Computed values

At the optB86b-vdW level, WHfTe4 (P3m1) (at 6 GPa) shows a volume per atom of 24.4 Å^3/atom.
According to DFT-PBEsol, In2GaAlN4 (P1) (P1 order with 56% unlike pairs) has a density ρ of 6.040 g cm⁻³, a nearest-neighbor distance averaged over all atoms of 1.963 angstrom, a length of lattice vector a of 6.651 angstrom, a unit cell dimension b of 7.477 angstrom and a unit cell dimension c of 7.479 angstrom.
According to r2SCAN+D3(BJ), Ga2Al3As5 (I-4m2) (ε_biax = +0.8% in the (001) plane) has a volume per atom of 22.7 Å^3/atom.
According to MACE-MPA-0 (machine-learned potential), Zn2PBr (P-6m2) (remark: doubtful: it includes the strain energy of another functional's geometry) has a formation enthalpy of -0.02 eV atom⁻¹.